Calculated properties

formula; space group; method; calculated band gap [eV]
VSbO₅; #15; DFT-HSE06; 3.5
Ni₃Ga₄Si₃; #229; DFT-r2SCAN; 0.0